First-principles data

## KNa2Li6Sb3 (potassium sodium lithium antimonide) [Immm]
r²SCAN results
crystallographic density Dx: 3.24 g cm⁻³
energy relative to competing phases: 31 meV/atom
cohesive energy (E_coh): 2.34 eV/atom

## AlTaO3 (aluminum tantalum oxide) [Cm]
r²SCANh results
calculated Eg: 2.54 eV

## gamma-lithium iron(III) oxide
r²SCAN+U results
magnetic moment per atom: 0.00 μB per atom

## TiSiTe4 [Cmc21]
r²SCAN+rVV10 results
magnetic moment per atom: 0.00 μB per atom

## mullite-type Al4Bi2O9
r²SCAN, of the electrons alone, at long wavelengths results
optical birefringence: 0.082
index of refraction (n): 1.988

## BaAu2GeS4 [I222]
r²SCAN results
ε_elec from r2SCAN: 5.96

## Lu3O12Sb5 [I-43m]
r²SCAN results
bulk modulus B: 77 GPa

## LuIr2Ge2 (lutetium iridium germanide) [P4/nmm], (001) surface
r²SCAN results
surface energy per unit area: 1.56 J/m^2